First-principles data

O2P2Sr5 [Pbam, #55] by r²SCAN -> density 3.99 g/cm3, energy relative to competing phases 32 meV atom⁻¹, energy of cohesion 4.39 eV per atom
SrMn(CO3)2 [P-1] by r2SCAN+U -> density 3.63 g/cm3, energy relative to competing phases 18 meV atom⁻¹
titanium tungsten nitride Ti3WN6 [P6_3/mcm, #193] by r²SCAN -> density 6.26 g/cm3, energy of cohesion 6.00 eV per atom, density of states at the Fermi energy 0.199 per eV per atom
La2TiWS6 [P-1] by r2SCAN+rVV10 -> density 5.58 g/cm3, energy relative to competing phases 67 meV atom⁻¹, energy of cohesion 5.85 eV per atom, density of states at the Fermi energy 0.29 per eV per atom
C2Hf2NTa [P6_3mc, #186] by r²SCAN -> density 13.62 g/cm3, energy relative to competing phases 48 meV atom⁻¹, energy of cohesion 8.05 eV per atom, density of states at the Fermi energy 0.25 per eV per atom
manganese nickel antimonide Mn2NiSb [Pmn2_1, #31] by r²SCAN -> density 8.03 g/cm3, energy relative to competing phases 198 meV atom⁻¹, energy of cohesion 3.50 eV per atom, density of states at the Fermi energy 0.63 per eV per atom
iron aluminum boride FeAl2B2 [P4/mbm, #127] by GGA-PBEsol -> density 4.62 g/cm3, energy relative to competing phases 50 meV atom⁻¹, density of states at the Fermi energy 0.40 per eV per atom
thallium bismuth oxide TlBiO4 [P2_1/c, #14] by r²SCAN -> density 9.27 g/cm3, energy relative to competing phases 42 meV atom⁻¹, energy of cohesion 3.46 eV per atom
yttrium molybdenum aluminum carbide YMoAlC [P2/c, #13] by r²SCAN -> density 5.66 g/cm3, energy relative to competing phases 48 meV atom⁻¹, energy of cohesion 5.66 eV per atom, density of states at the Fermi energy 0.57 per eV per atom
copper zirconium oxide Cu2ZrO4 [I4_1/a, #88] by r²SCAN -> density 6.59 g/cm3, energy relative to competing phases 42 meV atom⁻¹, energy of cohesion 5.55 eV per atom
B2MoO6 [Cm, #8] by r²SCAN -> density 2.68 g/cm3, energy relative to competing phases 100 meV atom⁻¹, energy of cohesion 6.13 eV per atom
tantalum rhodium antimonide TaRh6Sb [I4/mmm, #139] by r²SCAN -> density 12.93 g/cm3, energy relative to competing phases 13 meV atom⁻¹, energy of cohesion 5.84 eV per atom, density of states at the Fermi energy 0.52 per eV per atom